DFT results

YNbO4 (space group P2/c), +0.8% biaxial strain in the (001) plane; PET-MAD-S 1.6 (machine-learned potential); energy difference ΔE with respect to the unstrained lattice 1.325 meV atom⁻¹; half-trace of the in-plane stress tensor (compression negative) 2.139 GPa
TiBaO₃ (space group Amm2), ε_[100] = +1.5%, uniaxial; rigid-ion Morse (force field) (remark: doubtful); energy difference ΔE with respect to the unstrained lattice 1.161 meV atom⁻¹; uniaxial stress (tension positive) 1.898 GPa
Ti3AlN (space group Pm-3m), -1.5% uniaxial strain along [110]; MACE-MPA-0+D3(BJ) (machine-learned potential) (remark: without LO-TO splitting); highest optical phonon frequency at Γ 551 cm^-1
delafossite CoPtO₂; DFT (PBE) (remark: doubtful); density of states N(E) averaged over approximately EF ± 0.2 eV 0.154 states/eV per atom; average vF 6.782 10⁵ m/s
AuCoSe₄ (space group P2₁/c), -1% (001) biaxial strain; DFT (PBE); calculated bandgap energy 0.00 eV
ordered Ta₀.₅Nb₀.₅N (space group C2/m); DFT (PBE); density of states N(E) averaged over approximately EF ± 0.2 eV 0.190 states/eV per atom
In4TeSe2S (space group Fmm2), -3% biaxial strain in the (001) plane; DFT-LDA; energy difference ΔE with respect to the unstrained lattice 11.94 meV atom⁻¹; half-trace of the in-plane stress tensor (compression negative) -2.550 GPa
SnSi2Ge3 (space group Imm2); DFT-LDA (remark: doubtful: it includes the strain energy of another functional's geometry); formation energy 0.04 eV atom⁻¹
ordered CdSe₀.₅Te₀.₅ (space group P3m1), (0001) in-plane biaxial strain of +3%, no out-of-plane cell relaxation; DFT (PBE); mean NN distance 2.781 Å; distance from cadmium to the closest atom in its first coordination shell 2.720 Å; longest Cd bond length in the first coordination shell 2.906 Å
Al₁₂W (space group Im3̄); DFT (PBE); density of states N(E) averaged over approximately EF ± 0.4 eV 0.317 states/eV per atom
ordered Ge₀.₃₇₅Si₀.₆₂₅ (space group Pmm2), +2% (001) biaxial strain; r2SCAN meta-GGA; volume 21.6 Å³ per atom
B₃AlP₂Sb₂ (space group Amm2); DFT (PBE); wavenumber of the lowest-lying optical phonon at the Brillouin zone centre (negative if imaginary) 55.61 cm^-1
AlScLa₂O₆ (space group R3̄); HSE06 hybrid DFT; calculated bandgap energy 6.22 eV
K₄SbTaO₆ (space group P3), ε_[0001] = -1.5%, uniaxial; DFT (PBE); calculated minimum direct band gap 3.181 eV
NbTaSe₅ (space group Pm); DFT-LDA (remark: doubtful: it includes the strain energy of another functional's geometry); formation energy -0.38 eV atom⁻¹
Mn₂Fe (space group P3̄m1); MS2 (remark: doubtful: it includes the strain energy of another functional's geometry); formation energy 0.30 eV atom⁻¹